Simulation summary

hcp iridium, substitutional Pt impurity (Pt_Ir), substitution level 1/36 | r²SCAN (remark: doubtful: it includes the strain energy of another functional's geometry) | substitution energy: 0.35 eV
bct C (I4/mmm), (101) surface, 8.6 Å film, hydrogen-capped | HSE | electron affinity: 0.89 eV
AlInSe₄Zn (I-4) | GGA-PBEsol | calculated widest gap near the Fermi level: 1.500 eV | calculated gap between filled and empty levels: 1.500 eV
sinoite (disilicon dinitride oxide), Sb replacing Si (Sb_Si), substitution level 1/12 | GGA-PBEsol (remark: doubtful) | substitution energy: 6.21 eV
(11-20) CdHgS₄Zn₂ surface (P3m1), film thickness 4.0 Å | vdW-DF-cx | ionization energy: 5.93 eV
CdZn2Te3 (P3m1) | GGA-PBE | calculated widest gap near the Fermi level: 0.712 eV | calculated gap between filled and empty levels: 0.712 eV
hafnium digermanide (HfGe₂) (Cmcm), (001) facet, film thickness 7.5 Å | GGA-PBEsol (remark: doubtful) | density of states within about 0.2 eV of the Fermi level: 0.361 states/eV per atom
(100) MgN₄Sr₄Zn surface (Cmmm), film thickness 5.4 Å | GGA-PBEsol | calculated band gap: 0.22 eV